Calculated properties

Task: estimate the DFT (r2SCAN) result for a pair made of interstitial hydrogen and palladium on a lattice site in Si (charge -1, C1 but nearly Cs symmetry, local vibrational mode: the only one, mainly a stretch of Pd-H) (remark: the structure may be metastable in r2SCAN; the ground state's spin is unsure).
Answer: proportion of the vibrational mode's kinetic energy localised on the hydrogen of the defect 0.99 and angle between ⟨111⟩ and the displacement of the defect H atom 23 °

Q: What does DFT (r2SCAN) give for a pair made of interstitial oxygen and magnesium on the silicon site in 4H-SiC (4H polytype, charge -2, C1 symmetry, local vibrational mode: the highest of 2 found about its light atoms, mainly a stretch of C-O)?
A: The proportion of the vibrational mode's kinetic energy localised on the oxygen of the defect is 0.50, the fraction of the mode's kinetic energy on a C atom 1.41 Å from the defect's O atom is 0.43, the fraction of the mode's kinetic energy on a Si atom 1.60 Å from the defect's O atom is 0.03 and the angle between the c axis and the displacement of the defect O atom is 66 °.